At the HSE level, a F dopant on an O site adjacent to a H interstitial defect in alpha-Al<sub>2</sub>O<sub>3</sub> (charge +1, spin 1/2, about C1 symmetry, nucleus: O with 4 Al at 1.86 to 1.98 Å and 1 H at 2.05 Å, 2.05 Å from the atom with the most spin) (remark: this charge is never the stable one) shows a net p spin on the atom (in its PAW sphere) of 0.034 electrons.
According to HSE, interstitial F next to interstitial F in alpha-quartz SiO2 in P3221 (charge -1, spin 1/2, about C1 symmetry, nucleus: O with 2 Si at 1.61 to 1.62 Å, 2.61 Å from the atom with the most spin) (remark: this charge is never the stable one; HSE06, which gave the structure, may spread the hole too far) has a net p spin on the atom (in its PAW sphere) of 0.021 electrons.
According to HSE, a Si antisite on the N site adjacent to an O interstitial defect in beta-Si<sub>3</sub>N<sub>4</sub> (charge 0, spin 1/2, on the N site with 3 Si at a mean 1.74 Å, about C1 symmetry, nucleus: N with 3 Si at 1.69 to 1.75 Å, 2.9 Å from the atom with the most spin) (remark: this charge is never the stable one) has a net p spin on the atom (in its PAW sphere) of 0.024 electrons.
According to HSE, interstitial O in HfO2 in Pca21 (charge -1, spin 1/2, about C1 symmetry, nucleus: O with 1 O at 2.00 Å and 4 Hf at 2.07 to 2.88 Å, part of the defect and with the most spin) (remark: this charge is never the stable one; the electron may be partly the host's own) has a net p spin on the atom (in its PAW sphere) of 0.477 electrons.